- wurtzite GaN alloyed with Fe at 4.17% of the cation sites, fully relaxed, single Ga$_{46}$Fe$_{2}$N$_{48}$ SQS: r2SCAN (remark: not checked against measurements) cell length a 3.186 Å, unit-cell parameter c 5.187 Å
- Au(111) (clean surface), ordered monolayer of the carboxylic acid C12H24O2 (R-COOH → RCOO* + ½ H2, R = undecyl), 4.58 molecules/nm², 1 per cell: optB88-vdW on rev-vdW-DF2 geometries (remark: this kind of calculation missed its lab check; such changes were mostly too negative; noisy by about 0.05 eV; without the herringbone reconstruction) work-function modification Δϕ due to the coating -0.76 eV